Computed values

formula  symmetry  case  method  remark  result  experimental value
AuAlO2  R-3m  -  MACE-MPA-0 (machine-learned potential)  -  softest optical mode frequency at q = 0 (negative if unstable) -70.56 cm⁻¹  -
V2CO  R-3m  -  PET-OMat-S (machine-learned potential)  -  softest optical mode frequency at q = 0 (negative if unstable) 181.2 cm⁻¹  -
Ba3Sn2TiO9  P4/mmm  -  rigid-ion Morse (force field)  -  softest optical mode frequency at q = 0 (negative if unstable) 89.70 cm⁻¹  -
CdI2  -  2D slab  DFT-r2SCAN  -  softest optical mode frequency at q = 0 (negative if unstable) 50.12 cm⁻¹  -
Ge3Si3N8  P-6  uniaxial strain ε = +0.5% along [0001]  DFT-PBEsol  -  softest optical mode frequency at q = 0 (negative if unstable) 135.8 cm⁻¹; average high-frequency dielectric constant 4.735  -
Te-I  -  uniaxial strain ε = -1.6% along [1-100]  revPBE  doubtful: the differences between the cells may be largely numerical noise or rounding  softest optical mode frequency at q = 0 (negative if unstable) 80.29 cm⁻¹  -
MgInAlO4  R3m  -  DFT-PBEsol  -  softest optical mode frequency at q = 0 (negative if unstable) 118.1 cm⁻¹; average high-frequency dielectric constant 3.642; long-wavelength refractive index n_∞ averaged over polarisation directions 1.908; birefringence (n_e − n_o) -0.092  -
Ga4AlAs5  R3m  -  GFN1-xTB (tight binding)  -  softest optical mode frequency at q = 0 (negative if unstable) 35.70 cm⁻¹  -
HgSiNP  P3m1  uniaxial strain ε = +0.75% along [11-20]  DFT-PBE  -  softest optical mode frequency at q = 0 (negative if unstable) 62.35 cm⁻¹  -
NiAs-type RhBi  -  -  AM05  doubtful: differences from other cells or methods may come from unequal k-meshes, smearings or other settings  softest optical mode frequency at q = 0 (negative if unstable) 100.9 cm⁻¹  -
S  P3221  -  DFT-PBE  -  softest optical mode frequency at q = 0 (negative if unstable) 47.95 cm⁻¹  -
TiFe2C  Fm-3m  -  MACE-MPA-0 (machine-learned potential)  -  softest optical mode frequency at q = 0 (negative if unstable) -43.52 cm⁻¹  -
Pb2HfTiO6  P4mm  -  MACE-MPA-0 (machine-learned potential)  -  softest optical mode frequency at q = 0 (negative if unstable) 18.30 cm⁻¹  -
Fe4PtNi3  I4/mmm  -  EAM (force field)  -  softest optical mode frequency at q = 0 (negative if unstable) 75.93 cm⁻¹  -
2H-SiGe  -  +3% (0001) biaxial strain, out-of-plane dimension fixed  DFT (LDA)  -  softest optical mode frequency at q = 0 (negative if unstable) 67.65 cm⁻¹  -
Pd5NiGeSi2  Amm2  -  PET-OMat-S (machine-learned potential)  -  softest optical mode frequency at q = 0 (negative if unstable) 38.06 cm⁻¹  -
Hg2Mn3O8  C2/m  -  CHGNet 0.3.0 (machine-learned potential)  -  softest optical mode frequency at q = 0 (negative if unstable) 40.29 cm⁻¹  -
SnO  Pmn21  -2.4% biaxial strain in the (010) plane  DFT (LDA)  -  softest optical mode frequency at q = 0 (negative if unstable) 98.45 cm⁻¹  -
In2CS  R3m  -  DFT-PBEsol  -  softest optical mode frequency at q = 0 (negative if unstable) 65.97 cm⁻¹  -
ZrTiSiGe  Pm  -  PET-OMAD-S (machine-learned potential)  -  softest optical mode frequency at q = 0 (negative if unstable) 103.2 cm⁻¹  -
Li4Cl3Br  Cmmm  -  DFT-PBE  -  softest optical mode frequency at q = 0 (negative if unstable) 84.52 cm⁻¹  -
In3PAs2  P3m1  -2% uniaxial strain along [0001]  PET-OMat-S (machine-learned potential)  -  softest optical mode frequency at q = 0 (negative if unstable) 37.82 cm⁻¹  -
2H-WSe2  -  at 6 gigapascals  PBE+D3(BJ)  -  softest optical mode frequency at q = 0 (negative if unstable) 39.96 cm⁻¹; average high-frequency dielectric constant 14.51  -
HfV5N6  P-6m2  -  PET-OMat-S (machine-learned potential)  -  softest optical mode frequency at q = 0 (negative if unstable) 73.25 cm⁻¹  -
Si5C3  P-43m  +3% biaxial strain in the (001) plane, other dimensions held  Tersoff (force field)  -  softest optical mode frequency at q = 0 (negative if unstable) 273.4 cm⁻¹  -
PdAuAgSn  R-3m  -  MACE-MPA-0 (machine-learned potential)  -  softest optical mode frequency at q = 0 (negative if unstable) 26.90 cm⁻¹  -
wurtzite AlN  P63mc  -0.5% biaxial strain in the (10-10) plane  DFT-PBE  -  softest optical mode frequency at q = 0 (negative if unstable) 236.9 cm⁻¹; average high-frequency dielectric constant 4.528  unstrained AlN (P63mc): electronic permittivity = 4.6
GeSiO4  Cmmm  under +4.5% shear between [010] and [100]  DFT-PBE  -  softest optical mode frequency at q = 0 (negative if unstable) 195.6 cm⁻¹; average high-frequency dielectric constant 3.954  -
LiBiCr4O8  I-4m2  -  SevenNet-l3i5 (machine-learned potential)  doubtful  softest optical mode frequency at q = 0 (negative if unstable) 115.1 cm⁻¹  -
K2ClBr  R-3m  -3% (0001) biaxial strain, out-of-plane dimension fixed  MACE-MPA-0+D3(BJ) (machine-learned potential)  -  softest optical mode frequency at q = 0 (negative if unstable) 92.98 cm⁻¹  -
PbSnO2  P4mm  +1.2% biaxial strain in the (001) plane  DFT (LDA)  -  softest optical mode frequency at q = 0 (negative if unstable) 100.9 cm⁻¹  -
PbI2  -  2D slab  rSCAN  -  softest optical mode frequency at q = 0 (negative if unstable) 53.75 cm⁻¹  -